Calculated properties

Calculations on PbCaNa2Br6 [R3] with LC-ωPBE+SOC yield a lowest zone-centre optic mode frequency (negative when imaginary) of 46.97 cm^-1.
With GGA-PBEsol, we obtain for IrBaCsH6 [F-43m] a lowest zone-centre optic mode frequency (negative when imaginary) of 70.53 cm^-1, a mean clamped-ion dielectric constant of 3.721, a directionally averaged long-wavelength refractive index of 1.929 and a birefringence (ne − no) of 0.000.
With GGA-PBEsol, we obtain for AgTiF6 [P-1] ((001) biaxial strain, ε∥ = +1.5%, ε⊥ = 0) a lowest zone-centre optic mode frequency (negative when imaginary) of 63.44 cm^-1.
With HSE, we obtain for MoZr2C3 [P3m1] a lowest zone-centre optic mode frequency (negative when imaginary) of 72.36 cm^-1.